{"compound": "reaction Ti(C6H6)2* → Ti(cyclo[CCHCHCHCHCH])(C6H6)* + H* on Si-terminated C54-TiSi2(111) precovered with 15.4 Si per nm²", "system": "surface cell area 1.82 nm²", "method": "RPBE//rev-vdW-DF2", "remark": "the barrier may be too high, as the path starts above the reactants' lowest state; the layer is metastable; the barrier may be too low, as DFT didn't follow the whole path; it binds differently on the clean surface; the clean surface's cell may differ in width", "energy of the transition state less that on the clean surface, both relative to the gas [eV]": 0.19}
{"compound": "splitting of surface-bound Mo(N(CH3)2)4 into the adsorbates Mo(CH3NCH2)(N(CH3)2)3 and H on the (110) face of molybdenum carrying 9.1 preadsorbed carbon atoms per nm²", "system": "surface cell area 1.75 nm²", "method": "optB88-vdW//rev-vdW-DF2", "remark": "the same calculation in rev-vdW-DF2 missed its lab check on clean surfaces' barriers; the layer has a lower arrangement that the search missed; the surface itself rearranges; counts from the reactant's rearranged layer; may include a further rebuilding of the surface; the clean surface's value is doubtful; the clean surface's cell may differ in width", "energy of the transition state less that on the clean surface, both relative to the gas [eV]": -0.26}
{"compound": "reaction OH* → H* + O* on Al-terminated RuAl(100) precovered with 20.5 O per nm²", "system": "surface cell area 1.07 nm²", "method": "rev-vdW-DF2", "remark": "this method missed its lab check on clean surfaces' barriers; the layer has a lower arrangement that the search missed; the barrier may be too high, as the path starts above the reactants' lowest state; the saddle has no imaginary mode on a rigid slab; the surface itself rearranges; may include a further rebuilding of the surface", "energy of the transition state less that on the clean surface, both relative to the gas [eV]": 0.66}
{"compound": "reaction Cu(hfac)(vtms)* → Cu(CF3C(O)CC(CF3)O)(vtms)* + H* on Al-terminated θ-CuAl2(001) precovered with 15.9 Al per nm²", "system": "1.83 nm² cell, hfac: hexafluoroacetylacetonate, vtms: vinyltrimethylsilane, SiC5H12", "method": "rev-vdW-DF2", "remark": "this method missed its lab check on clean surfaces' barriers; the barrier may be far too high, as the path may not begin at the reactant's lowest pose; the clean surface was searched harder than the layer", "energy of the transition state less that on the clean surface, both relative to the gas [eV]": 1.34}
{"compound": "reaction cyclo[C(C)CCHC(CC)CHCH]* → CCHC(CC)CHCHCC* on Ru(0001) precovered with 9.8 O per nm²", "system": "surface cell area 1.02 nm²", "method": "r²SCAN+rVV10//rev-vdW-DF2", "remark": "the same calculation in rev-vdW-DF2 missed its lab check on clean surfaces' barriers", "energy of the transition state less that on the clean surface, both relative to the gas [eV]": 3.75}
{"compound": "reaction RhCp(CO)2* + O* → Rh(cyclo[CCHCHCHCH])(CO)2* + OH* on Rh(111) precovered with 5.1 O per nm²", "system": "surface cell area 1.57 nm²", "method": "RPBE//rev-vdW-DF2", "remark": "the clean surface's cell may differ in width; it binds differently on the clean surface", "energy of the transition state less that on the clean surface, both relative to the gas [eV]": 1.82}
{"compound": "reaction SiH3N(CH3)2* → SiH2N(CH3)2* + H* on Co/Si-terminated CoSi(100) precovered with 1.3 iPr-amd per nm²", "system": "1.56 nm² cell, iPr-amd: N,N'-diisopropylacetamidinate", "method": "rev-vdW-DF2", "remark": "this method missed its lab check on clean surfaces' barriers; the clean surface's cell may differ in width", "energy of the transition state less that on the clean surface, both relative to the gas [eV]": 0.82}
{"compound": "decomposition of C2H4* to CH2CH* + H* over Al/Ni-terminated NiAl(110) in the presence of coadsorbed Al(CH3) (6.4 nm⁻²)", "system": "surface cell area 0.94 nm²", "method": "rev-vdW-DF2", "remark": "this method missed its lab check on clean surfaces' barriers; the layer rearranges into a higher form than its reference, and a lower one may exist; only an estimate, as no saddle converged; it binds differently on the clean surface", "energy of the transition state less that on the clean surface, both relative to the gas [eV]": 0.91}
{"compound": "reaction MoCl* → Mo* + Cl* on Si-terminated tetragonal MoSi2(112) precovered with 7.3 Si per nm²", "system": "surface cell area 1.24 nm²", "method": "RPBE//rev-vdW-DF2", "remark": "the saddle has no imaginary mode on a rigid slab; the surface itself rearranges; the layer rearranges into a higher form than its reference, and a lower one may exist; the search may have missed a lower arrangement of the layer", "energy of the transition state less that on the clean surface, both relative to the gas [eV]": -0.51}
{"compound": "dissociation of adsorbed IrCl into adsorbed Ir and Cl on Ir(111) with 9.7 preadsorbed O atoms per nm²", "system": "surface cell area 1.03 nm²", "method": "rev-vdW-DF2", "remark": "this method missed its lab check on clean surfaces' barriers; the barrier may be too high, as the path starts above the reactants' lowest state; the saddle has no imaginary mode on a rigid slab; the layer rearranges into a higher form than its reference, and a lower one may exist; the search may have missed a lower arrangement of the layer", "energy of the transition state less that on the clean surface, both relative to the gas [eV]": 1.38}
{"compound": "reaction SiH2Cl2* → SiHCl2* + H* on Ni/Si-terminated NiSi(111) precovered with 1.9 acac per nm²", "system": "1.54 nm² cell, acac: acetylacetonate", "method": "r²SCAN+rVV10//rev-vdW-DF2", "remark": "the same calculation in rev-vdW-DF2 missed its lab check on clean surfaces' barriers; it binds differently on the clean surface; the clean surface's cell may differ in width", "energy of the transition state less that on the clean surface, both relative to the gas [eV]": -0.37}
{"compound": "reaction H2* → 2 H* on Al/Sc-terminated Al3Sc(111) precovered with 13.8 N per nm²", "system": "surface cell area 1.16 nm²", "method": "optB88-vdW//rev-vdW-DF2", "remark": "the same calculation in rev-vdW-DF2 missed its lab check on clean surfaces' barriers; the surface itself rearranges; counts from the reactant's rearranged layer; the layer is metastable; it binds differently on the clean surface", "energy of the transition state less that on the clean surface, both relative to the gas [eV]": 0.48}